L12-ordered PtFe3, -1.5% biaxial strain parallel to (111) / r²SCAN+SOC / magnetization M 2.32 μB/atom [observed: unstrained PtFe3 (Cu3Au type, Pm-3m): saturation moment per atom 2.24 μB (0 K, ordered state)]
cubic Zn2Pt6N (space group Fm-3m, No. 225), same cell size and shape as Ni6Zn2N / HISS / N(E) within ~0.2 eV of E_F 0.362 states/eV per atom
delafossite GaCuO2 (space group R-3m, No. 166), -0.8% axial strain in the [0001] direction / r2SCAN meta-GGA / lattice parameter a 2.973 angstrom / c-axis lattice parameter 17.01 angstrom / theoretical density 6.321 g/cc / ⟨d_NN⟩ 1.875 angstrom / min. Cu–1NN distance 1.839 angstrom / largest Cu–ligand distance in the first coordination shell 1.839 angstrom [observed: unstrained GaCuO2 (R-3m): density 6.034 g/cm³ (X-ray); unstrained GaCuO2 (delafossite, R-3m): a = 2.977, c = 17.171 Å]
orthorhombic MoW2Ta3 (space group Cmmm, No. 65) / DFT (PBEsol) / bulk modulus B_0 257 GPa
AgZn2AlTe4 (space group I-42m), at 1.5 GPa / HSEsol / lowest zone-center optical phonon frequency (negative if imaginary) 42.58 cm-1
monoclinic SnZnKRb (space group P21/m, No. 11), +3.6% biaxial strain parallel to (001) / DFT (PBEsol) / average volume per atom 37.2 A^3/atom
rhombohedral SnZnSc2O6 (space group R3, No. 146), ε = +2% along [0001], all other strain components zero / HSE06 hybrid DFT / calculated minimum direct energy gap 4.746 eV
rhombohedral Au3Sr2Ge (space group R-3m, No. 166) / r2SCAN meta-GGA / bulk modulus B_0 71 GPa
TiTaVC2 (space group C2) / DFT (PBEsol) (remark: doubtful: it relaxed to a cell whose proportions differ from the given one's by over 8%) / N(E) within ~0.4 eV of E_F 0.469 states/eV per atom / highest Gamma-point phonon wavenumber of the calculated cell 817.7 cm-1 / energy relative to the composition-weighted average of TiTa2C2 and TiV2C2 in their Immm forms 37.49 meV/atom
orthorhombic Zr3NbC2N2 (space group Cmmm, No. 65) / BEEF-vdW / calculated band gap E_g 0.00 eV
CuAu-type GaInAs2 / MS2 / calculated band gap E_g 0.23 eV [observed: Ga0.5In0.5As (alloy): band gap 0.8 eV (polycrystal, 100 K, direct, n = 5e16 to 2.5e18 cm-3, photoconductivity)]
tetragonal TlLa2MgN (space group P4/mmm, No. 123) / DFT (PBEsol) / N(E) within ~0.2 eV of E_F 0.366 states/eV per atom / arithmetic mean of the Voigt and Reuss shear moduli 44.72 GPa / E_VRH 111.6 GPa / stiffness matrix element C11 153.8 GPa / stiffness matrix element C12 26.07 GPa / stiffness matrix element C13 53.12 GPa